First-principles data

crystal & space group & theory & mean atomic volume [Å³/atom] \\
\hline
Au2 Ni1 Pd1 Sn8 & I4/mmm & DFT (PBEsol) & 22.9 \\